DFT results

According to DFT-PBEsol, Hg3CdBe3S7 (R3m, rhombohedral) (under uniaxial strain of +0.5% in the [0001] direction) has an energy relative to the unstrained cell of 0.185 meV/atom and a uniaxial stress, positive in tension of 0.610 GPa.
According to DFT (r2SCAN), Ag7Pt (Fm-3m, cubic) has a formation energy of -0.03 eV/atom.
According to r2SCAN+D3(BJ), TiPt3S3Se5 (P3m1) has a shear modulus (Hill average) of 28.88 GPa, a Young's modulus (Hill average) of 71.03 GPa, an elastic constant C11 of 163.6 GPa, an elastic constant C12 of 48.00 GPa, an elastic constant C13 of 23.37 GPa and an elastic constant C33 of 27.31 GPa.
According to hybrid DFT (HSE06), HgCaGe (P6_3/mmc, hexagonal) (remark: doubtful: it includes the strain energy of another functional's geometry) has a formation energy of -0.47 eV/atom.
At the DFT (r2SCAN) level, AlO (Imm2) (-1% biaxial strain in the (010) plane) (remark: doubtful) shows a mean electron effective mass of 0.68 m_e.
According to HSE06@PBE, lead bromide chloride (Cmmm, orthorhombic) (keeping the CaBrCl lattice) has a calculated band gap of 2.86 eV.
At the DFT-PBEsol level, Au5Mn2 (C2/m, monoclinic) (spin-restricted) shows a reflectance at 589 nm of 66.03 %, an extinction coefficient at 589 nm of 4.313 and an extinction coefficient at 193 nm of 1.731.
According to DFT (r2SCAN), Mo2Zr4C3 (P3m1, trigonal) has a formation energy of -0.50 eV/atom.
At the hybrid DFT (HSE06) level, CrCs4Te4 (I-42m, tetragonal) shows a calculated band gap of 1.24 eV.
At the TM level, cubic perovskite barium zirconium oxide ((110) biaxial strain, ε = -2%) shows a hole mass (harmonic mean over directions) of 1.278 m_e, an energy relative to the unstrained cell of 12.96 meV/atom and a mean in-plane stress, positive in tension of -6.944 GPa.
According to DFT (r2SCAN), IrBa2O6 (Fm-3m, cubic) (+4.5% (110) biaxial strain, out-of-plane dimension fixed) has a mean distance to the nearest neighbour of 2.099 Å.
According to PBEsol+DMFT, SnRh2Ba (P6_3/mmc, hexagonal) has a largest lasting moment of a d shell in the paramagnet of 0.076 μB, a largest instantaneous moment of a d shell of 1.102 μB and a mass enhancement of the quasiparticles of 1.153.